Simulation summary

SnPbGa2P2As2 (space group Cm) by r2SCAN => cell volume per atom 22 A^3/atom
trigonal ordered Ge₀.₆₂₅Sn₀.₃₇₅ (space group P3m1, no. 156), -3% (112̄0) biaxial strain by PET-OMat-S (machine-learned potential) => ΔE vs. the undeformed cell 16.65 meV/atom, half-trace of the in-plane stress tensor (compression negative) -3.182 GPa
trigonal ordered Ga₀.₅Al₀.₅N (space group P3m1, no. 156) by GW (G0W0 from PBE) => theoretical lowest direct bandgap 4.063 eV
rhombohedral Ag₂Cu₃NiSn₂ (space group R3m, no. 160), 1.5 GPa by PBE => cell length a 4.452 Å, c lattice constant 22.19 Å, calculated density 9.187 g/cc, mean NN distance 2.643 Å, smallest first-neighbour distance of tin 2.690 Å, maximum distance from Sn to its first-shell neighbors 3.064 Å